Simulation summary

amorphous SiO2 with one OH group to six Si (modelled as Si36O75H6), one CO2 molecule, at one cell's lowest site, centred 2.85 Å from the nearest atom of the undisturbed glass, closest contact O to H 1.96 Å by rev-vdW-DF2 on r²SCAN+rVV10 geometries (remark: not checked against measurements; the glass is a bond-switching model) => solution energy (from the free gas, negative if bound) -0.39 eV
Nb2N in P-31m, Ni on Nb's site, rich limits set by the pure elements or spontaneous vacancies, ignoring other compounds by PBEsol on r²SCAN geometries (remark: not checked against measurements) => solution energy (Nb-rich, Ni from bulk Ni) 2.40 eV, solution energy (N-rich, Ni from bulk Ni) 0.79 eV
Sn atom inserted into amorphous AlN, net charge +4, Fermi energy at midgap, cell average over ground-state sites by r²SCAN+rVV10 on r²SCAN geometries (remark: not checked against measurements; a learned potential made the glass) => solution energy (against bulk Sn) 4.96 eV, solution energy (against a free Sn atom) 1.57 eV
porous low-k organosilicate glass (SiCOH) with two methyl groups per three Si atoms (simulated as Si₂₇C₁₈O₄₅H₅₄), one triplet O2 molecule, most stable location in one simulation box, center-to-nearest-atom distance in undisturbed glass: 3.1 Å, shortest contact: O···H 2.83 Å by rev-vdW-DF2 on r²SCAN+rVV10 geometries (remark: not checked against measurements; the glass is a bond-switching model; the search can miss sites where the gas takes an electron or reacts) => solution energy (from the free gas, negative if bound) -0.21 eV
V2N in P-31m, H trapped at a vacancy of N, the lowest of the inequivalent N sites, H next to 6 V, including the vacancy's formation, H taken from H2 gas, removed N referred to the pure element by PBEsol on rescaled r²SCAN geometries (remark: not checked against measurements) => solution energy (without zero-point energy) 2.90 eV, solution energy (with zero-point energy from r2SCAN) 2.95 eV
amorphous SiO₂ network, one Kr atom, most stable location in one simulation box, center-to-nearest-atom distance in undisturbed glass: 3.26 Å, shortest contact: Kr···O 3.30 Å by PBE0-D3(BJ) on r²SCAN+rVV10 geometries (remark: not checked against measurements; a learned potential made the glass) => solution energy (from the free gas, negative if bound) -0.31 eV
W in Im-3m, N trapped at a vacancy, N next to 5 W, including the vacancy's formation, N taken from N2 gas by PBEsol on rescaled r²SCAN geometries (remark: not checked against measurements) => solution energy (without zero-point energy) 2.00 eV, solution energy (with zero-point energy from r2SCAN) 2.02 eV
ZrN in Fm-3m, Sn on Zr's site by RPBE on r²SCAN geometries (remark: not checked against measurements) => solution energy (against bulk Sn and bulk Zr) 6.03 eV
Co atom inserted into amorphous GeSe₂, defect charge 0, energetically preferred site of each cell, arithmetic mean over cells by r²SCAN+rVV10 on r²SCAN geometries (remark: not checked against measurements; a learned potential made the glass; the guest binds to a flaw of the glass in some cells) => solution energy (against bulk Co) -0.37 eV, solution energy (against a free Co atom) -5.27 eV
VC (vanadium monocarbide) in Fm3̄m, cubic, interstitial hydrogen (Hᵢ), H absorbed from H₂ gas into its preferred site, coordinated to 1 C by r²SCAN (remark: not checked against measurements; run without spin, though r2SCAN would give the crystal moments) => solution energy (without zero-point energy) 1.67 eV, solution energy (with zero-point energy) 1.82 eV
Al atom inserted into amorphous Na₂Si₂O₅, net charge +3, Fermi energy at midgap, cell average over ground-state sites by HSE06 on r²SCAN geometries (remark: not checked against measurements; a learned potential made the glass) => solution energy (against a free Al atom) -7.75 eV
one Mo interstitial in carbon-doped oxide (SiCOH) with one in four bridges being CH₂, net charge +3, Fermi energy at midgap, cell average over ground-state sites by r²SCAN+rVV10 on r²SCAN geometries (remark: not checked against measurements; the glass is a bond-switching model) => solution energy (against bulk Mo) 9.52 eV, solution energy (against a free Mo atom) 3.54 eV
HfN in Fm-3m, Al on Hf's site, rich limits set by the pure elements or spontaneous vacancies, ignoring other compounds by RPBE on r²SCAN geometries (remark: not checked against measurements) => solution energy (Hf-rich, Al from bulk Al) 1.62 eV, solution energy (N-rich, Al from bulk Al) 0.85 eV
titanium aluminum nitride (TiAlN₂) in I4₁/amd, tetragonal, sodium substituting for aluminum (Na(Al)), alloy with an ordered atomic arrangement by RPBE on r²SCAN geometries (remark: not checked against measurements) => solution energy (against bulk Na and bulk Al) 1.54 eV
Ir atom inserted into amorphous TaB₂, optimized from starting points in the largest free-volume pockets, avg. over sites by r²SCAN (remark: not checked against measurements; a learned potential made the glass) => solution energy (against bulk Ir) 0.25 eV
RhAl (rhodium aluminide) in Pm3̄m, cubic, chlorine trapped by the aluminum vacancy, Cl neighbouring 8 Rh and 6 Al, vacancy creation included, Cl from HCl precursor giving off H₂, Al removed to its elemental phase by r²SCAN (remark: not checked against measurements) => solution energy (without zero-point energy) 5.89 eV, solution energy (with zero-point energy) 5.87 eV
Si atom inserted into amorphous Ti₃₇Al₂₇C₃₆, optimized from starting points in the largest free-volume pockets, avg. over sites by PBEsol on r²SCAN geometries (remark: not checked against measurements; a learned potential made the glass) => solution energy (against bulk Si) -0.12 eV
amorphous SiO₂ with one OH group to six Si, containing one interstitial Mo atom, net charge +3, Fermi energy at midgap, cell average over ground-state sites by DD-PBE0 on r²SCAN geometries (remark: not checked against measurements; the glass is a bond-switching model; the glass settled further in some cells) => solution energy (against a free Mo atom) -0.20 eV
PtAl₂ (platinum dialuminide) in Fm3̄m, cubic, hydrogen trapped by the platinum vacancy, H coordination: 2 Al, incl. E_f(V_Pt) vs. elemental Pt, H source: H₂ gas by r²SCAN+rVV10 on rescaled r²SCAN geometries (remark: not checked against measurements) => solution energy (without zero-point energy) 3.87 eV, solution energy (with zero-point energy from r2SCAN) 3.89 eV
Rh (rhodium metal) in Fm3̄m, cubic, bound vacancy–iodine pair, vacancy creation plus I insertion from an I2 gas reservoir, I–Rh coordination number 12 by r²SCAN (remark: not checked against measurements) => solution energy (without zero-point energy) 2.45 eV, solution energy (with zero-point energy) 2.46 eV
Ru atom inserted into amorphous In₂O₃, net charge +4, Fermi energy at midgap, cell average over ground-state sites by HSE06 on r²SCAN geometries (remark: not checked against measurements; a learned potential made the glass; charge or spin leaves the guest in some cells; an electronic state is unsure) => solution energy (against a free Ru atom) -8.36 eV
Sn_i in CDO (SiCOH), CH3/Si = 2/3, defect charge 0, energetically preferred site of each cell, arithmetic mean over cells by PBEsol on r²SCAN geometries (remark: not checked against measurements; the glass is a bond-switching model) => solution energy (against bulk Sn) 2.31 eV, solution energy (against a free Sn atom) -1.26 eV
NiAl (nickel monoaluminide) in Pm3̄m, cubic, tantalum substituting for aluminum (Ta(Al)), chemical potentials bounded by the elemental phases or spontaneous vacancy formation, competing compounds not considered by r²SCAN (remark: not checked against measurements) => solution energy (Ni-rich, Ta from bulk Ta) 0.04 eV, solution energy (Al-rich, Ta from bulk Ta) 1.10 eV
amorphous ZrSiO4, one He atom, at one cell's lowest site, centred 2.86 Å from the nearest atom of the undisturbed glass, closest contact He to O 2.87 Å by rev-vdW-DF2 on r²SCAN+rVV10 geometries (remark: not checked against measurements; a learned potential made the glass) => solution energy (from the free gas, negative if bound) -0.04 eV
hydrogenated amorphous carbon (a-C:H) with 36% H (modelled as C96H54), one HCl molecule, at one cell's lowest site, centred 2.72 Å from the nearest atom of the undisturbed glass, closest contact H to H 2.26 Å by r²SCAN on r²SCAN+rVV10 geometries (remark: not checked against measurements; the glass is a bond-switching model; for the intact gas, which may also react with the glass) => solution energy (from the free gas, negative if bound) -0.19 eV
Ti₅Si₃ (pentatitanium trisilicide) in P6₃/mcm, hexagonal, sodium substituting for titanium (Na(Ti)), most stable of the symmetry-inequivalent sites by RPBE on r²SCAN geometries (remark: not checked against measurements) => solution energy (against bulk Na and bulk Ti) 2.85 eV
Rh atom inserted into amorphous W₂N, optimized from starting points in the largest free-volume pockets, avg. over sites by RPBE on r²SCAN geometries (remark: not checked against measurements; a learned potential made the glass; the glass settled further at some sites) => solution energy (against bulk Rh) -0.06 eV
Y atom inserted into amorphous SiO₂, net charge +2, Fermi energy at midgap, cell average over ground-state sites by r²SCAN (remark: not checked against measurements; a learned potential made the glass; charge or spin leaves the guest in some cells) => solution energy (against bulk Y) -0.31 eV, solution energy (against a free Y atom) -4.42 eV
NiSi (nickel monosilicide) in Pnma, orthorhombic, sodium substituting for silicon (Na(Si)) by RPBE on r²SCAN geometries (remark: not checked against measurements) => solution energy (against bulk Na and bulk Si) 2.04 eV
Cu atom inserted into amorphous MgSiO₃, defect charge 0, energetically preferred site of each cell, arithmetic mean over cells by r²SCAN+rVV10 on r²SCAN geometries (remark: not checked against measurements; a learned potential made the glass; the glass settled further in some cells) => solution energy (against bulk Cu) 2.60 eV, solution energy (against a free Cu atom) -1.53 eV
amorphous silicon oxycarbide with 9% C and no H (modelled as Si42C10O64), one NO molecule, at one cell's lowest site, centred 3.09 Å from the nearest atom of the undisturbed glass, closest contact N to O 2.87 Å by rev-vdW-DF2 on r²SCAN+rVV10 geometries (remark: not checked against measurements; the glass is a bond-switching model; the search can miss sites where the gas takes an electron or reacts) => solution energy (from the free gas, negative if bound) -0.33 eV
interstitial La in 42% H a-SiC:H, net charge +1, Fermi energy at midgap, cell average over ground-state sites by HSE06 on r²SCAN geometries (remark: not checked against measurements; the glass is a bond-switching model) => solution energy (against a free La atom) -3.42 eV